Calculated properties

crystal	space group	functional	result
SnEuI4	C2/m, no. 12	r²SCAN+rVV10	unsigned on-site spin magnetic moment (Eu, w/ SOC) 6.90 μ_B; total spin moment (SOC included) 6.98 μB per formula unit
MnCr2	Cmcm, no. 63	DFT (r2SCAN)	average volume per atom 14 Å^3/atom
Au5Ag2Cu2	C2/m, no. 12	DFT (r2SCAN)	ε′(633 nm) -11; dielectric loss factor ε″ at 633 nm wavelength 7.1
C7H9NO3	P2_12_12_1, no. 19	r²SCAN+rVV10	a-axis hole mass mh,a 7.0 m₀; hole effective mass along [010] 27 m₀
HfMnSe3	Ama2, no. 40	DFT (r2SCAN)	Weiss constant θ -308 K
FeZr3Sc3Sb2	P-62m, no. 189	DFT (r2SCAN)	spontaneous magnetization 0.18 T; spin polarization ratio at the Fermi level 5 %
Sn3PS4Cl3	R3, no. 146	r²SCAN+rVV10	mn* parallel to the (001) plane 4.4 m₀; electron m* (∥ c) 0.32 m₀
Au2Rb4AsP	Amm2, no. 38	r²SCAN+rVV10 shifted to the HSE06 gap	index of refraction for a-polarized light (589 nm) 3.38; refractive index for 589 nm light polarised parallel to the b-axis 2.59; nc(589 nm) 3.37